First-principles data

Meep, on r²SCAN+U with the gap of HSE06 run on MoO3 in P63cm finished: polarization extinction ratio (PER) of the wire grid at 248 nm = 44.3 dB, wire-grid polarizer transmittance at 248 nm = 32 %
Meep, on r²SCAN with the gap of HSE06 run on Sr5Ca4MgTe10 in R3m finished: polarization extinction ratio (PER) of the wire grid at 248 nm = 51.6 dB, wire-grid polarizer transmittance at 248 nm = 41 %
an index that was given by hand run on Hf₄TiSnC₄ in P6₃mc, hexagonal, gap: HSE06, wavelength: 248, period: 100, width: 30, height: 150 (remark: with an index that was given by hand) finished: polarization extinction ratio (PER) of the wire grid at 248 nm = 35.2 dB, wire-grid polarizer transmittance at 248 nm = 44 %, 248 nm refractive index (RI) of the film = 2.47, thin-film extinction coefficient (k) at λ = 248 nm = 2.30
Meep, on r²SCAN+U with the gap of HSE06 run on GeV₂O₇ in C2/c, monoclinic finished: polarization extinction ratio (PER) of the wire grid at 248 nm = 45.4 dB, wire-grid polarizer transmittance at 248 nm = 42 %
Meep, on r²SCAN with the gap of HSE06 run on PtPSCl in Pc, monoclinic finished: polarization extinction ratio (PER) of the wire grid at 248 nm = 39.7 dB, wire-grid polarizer transmittance at 248 nm = 43 %
Meep, on r²SCAN+U with the gap of HSE06 run on Cu₄Co₃GaO₈ in R3̄m, rhombohedral finished: polarization extinction ratio (PER) of the wire grid at 248 nm = 51.2 dB, wire-grid polarizer transmittance at 248 nm = 41 %
Meep, on r²SCAN+U with the gap of HSE06 run on CuPtO3 in C2/m finished: polarization extinction ratio (PER) of the wire grid at 248 nm = 35.5 dB, wire-grid polarizer transmittance at 248 nm = 40 %
Meep, on r²SCAN run on Co₃RuB₅ in I4₁/amd, tetragonal, gap: HSE06, wavelength: 248, period: 100, width: 30, height: 150 finished: polarization extinction ratio (PER) of the wire grid at 248 nm = 39.4 dB, wire-grid polarizer transmittance at 248 nm = 43 %